DFT results

formula, case, functional, remark, result
the reaction IrCp(CO)2* + O* → Ir(cyclo[CCHCHCHCH])(CO)2* + OH* on Ir(111) precovered with 7.4 O per nm², 1.61 nm² cell, harmonic transition-state theory on rev-vdW-DF2, "this method missed its lab check on clean surfaces' barriers; may be too fast, as any rise to the separated fragments isn't counted", base-10 logarithm of the per-site forward rate constant in s⁻¹ at 200 °C and unit coverages -5.0; base-10 logarithm of the per-site forward rate constant in s⁻¹ at 300 °C and unit coverages -1.9; base-10 logarithm of the per-site forward rate constant in s⁻¹ at 400 °C and unit coverages 0.3
the reaction CHCHC* → C2H2* + C* on Rh(100), -, harmonic transition-state theory on r²SCAN+rVV10//rev-vdW-DF2, the same calculation in rev-vdW-DF2 missed its lab check on barriers, "200 °C forward rate constant, log10(k/s⁻¹) 10.8; 300 °C forward rate constant, log10(k/s⁻¹) 11.2; 400 °C forward rate constant, log10(k/s⁻¹) 11.5; log10 of the reverse reaction rate per site in s⁻¹ at unit coverages and 300 °C -0.6"
reaction Ru(Me-amd)2(CO)2* → Ru(CH3NC(CH3)NCH2)(Me-amd)(CO)2* + H* on Ru(0001) precovered with 5.0 H per nm², "1.59 nm² cell, Me-amd: N,N'-dimethylacetamidinate", harmonic transition-state theory on optB88-vdW//rev-vdW-DF2, "the same calculation in rev-vdW-DF2 missed its lab check on clean surfaces' barriers; the search may have missed a lower arrangement of the layer; may be too fast, as any rise to the separated fragments isn't counted", "200 °C forward rate constant, log10(k/s⁻¹) 8.9; 300 °C forward rate constant, log10(k/s⁻¹) 9.6; 400 °C forward rate constant, log10(k/s⁻¹) 10.2"
reaction MoCp(CO)(NO)* → Mo(CO)(NO)* + (Cp)* on Mo(111), -, harmonic transition-state theory on optB88-vdW//rev-vdW-DF2, the same calculation in rev-vdW-DF2 missed its lab check on barriers; DFT didn't follow the whole path, "200 °C forward rate constant, log10(k/s⁻¹) 1.3; 300 °C forward rate constant, log10(k/s⁻¹) 3.4; 400 °C forward rate constant, log10(k/s⁻¹) 4.8; log10 of the reverse reaction rate per site in s⁻¹ at unit coverages and 300 °C 2.3"